Calculated properties

TiCrCo (Imma) was studied in r2SCAN, where its ε′(633 nm) equals 2.3 and its ε2 at 633 nm equals 34. Within r²SCAN+rVV10, Ba₅SnI₄ (I4/m) is found to have an ε′(633 nm) of 1.4 and an ε2 at 633 nm of 4.7. Within r2SCAN, V2Ga3Al4 (C2/m) is found to have an ε′(633 nm) of 17 and an ε2 at 633 nm of 33. Within r2SCAN, Y₅PS₅ (C2/m) is found to have an ε′(633 nm) of 1.2 and an ε2 at 633 nm of 1.1. Within r2SCAN, Ca₂Ni₃Si₂ (C2/m) is found to have an ε′(633 nm) of -0.68 and an ε2 at 633 nm of 15. EuZn₂P₂ (P3̄m1) was studied in r2SCAN, where its ε′(633 nm) equals 13 and its ε2 at 633 nm equals 3.4. Within r2SCAN, Lu₃Ru₂Ge₃ (Cmcm) is found to have an ε′(633 nm) of 3.3 and an ε2 at 633 nm of 16. Y6RuAg5 (Cmmm) was studied in r2SCAN, where its ε′(633 nm) equals -2.7 and its ε2 at 633 nm equals 10. LaIrAl₂ (R3̄m) was studied in r2SCAN, where its ε′(633 nm) equals -2.3 and its ε2 at 633 nm equals 11. Within r2SCAN, Sr2Pt4CuP3 (P-4m2) is found to have an ε′(633 nm) of 1.7 and an ε2 at 633 nm of 16. Y₂Pd₃Ag₄ (C2/m) was studied in r2SCAN, where its ε′(633 nm) equals 1.8 and its ε2 at 633 nm equals 11. Within r2SCAN, MgZr₂Cu₂ (P4/mbm) is found to have an ε′(633 nm) of -3.6 and an ε2 at 633 nm of 20. Within r2SCAN, Sc₂ZrO (Cmmm) is found to have an ε′(633 nm) of -0.54 and an ε2 at 633 nm of 15. Pd₂Au₈Sn (C2/m) was studied in r2SCAN, where its ε′(633 nm) equals -10 and its ε2 at 633 nm equals 14. Within r2SCAN, HfFeCoSn (F4̄3m) is found to have an ε′(633 nm) of 11 and an ε2 at 633 nm of 14. Within r2SCAN, TiPd5In2 (I4/mmm) is found to have an ε′(633 nm) of 4.4 and an ε2 at 633 nm of 47.